First-principles data

With DFT-PBEsol, we obtain for Ba<sub>3</sub>Sr<sub>2</sub>Ta<sub>2</sub>Nb<sub>2</sub>O<sub>15</sub> [P3m1, No. 156] (remark: doubtful: the cell and its end members may not have kept one structure) an energy relative to the composition-weighted average of Ba<sub>5</sub>Ta<sub>2</sub>Nb<sub>2</sub>O<sub>15</sub> and Sr<sub>5</sub>Ta<sub>2</sub>Nb<sub>2</sub>O<sub>15</sub> in their P-3m1 forms of 8.264 meV atom⁻¹.

Calculations on Ba2Sr3Ta2Nb2O15 [P3m1] with DFT-r2SCAN (remark: doubtful: the cell and its end members may not have kept one structure) yield an energy relative to the composition-weighted average of Ba<sub>5</sub>Ta<sub>2</sub>Nb<sub>2</sub>O<sub>15</sub> and Sr<sub>5</sub>Ta<sub>2</sub>Nb<sub>2</sub>O<sub>15</sub> in their P-3m1 forms of 4.652 meV atom⁻¹.

With DFT-PBE, we obtain for BaSr<sub>4</sub>Ta<sub>2</sub>Nb<sub>2</sub>O<sub>15</sub> [P3m1, No. 156] (remark: doubtful: it includes the strain energy of another functional's geometry) an energy relative to the composition-weighted average of Ba<sub>5</sub>Ta<sub>2</sub>Nb<sub>2</sub>O<sub>15</sub> and Sr<sub>5</sub>Ta<sub>2</sub>Nb<sub>2</sub>O<sub>15</sub> in their P-3m1 forms of -1.696 meV atom⁻¹.